DFT results

Task: estimate the PET-OMat-S (machine-learned potential) result for Co replacing Pd (site 1 of 4) in Al$_{9}$Pd$_{13}$ in P$\bar{3}$m1 (1-in-26 replacement).
Answer: energy of substitution 1.19 eV

Q: What does PBEsol give for S-site O (next to 2 Mo and 1 W) in MoS8TiW2 in Pmm2 (1-in-32 replacement) (remark: doubtful: it includes the strain energy of another functional's geometry)?
A: The energy of substitution is -1.12 eV.

Task: estimate the PBEsol result for Ge substituting for Cr in C15 NbCr2 in Fd-3m (1 in 16).
Answer: energy of substitution -1.23 eV

Q: What does r2SCAN+D3(BJ) give for Zn replacing Al (site 2 of 2) in Al$_{3}$GaN$_{4}$ in P$\bar{4}$m2 (1-in-24 replacement) (remark: doubtful: it includes the strain energy of another functional's geometry)?
A: The energy of substitution is 4.83 eV.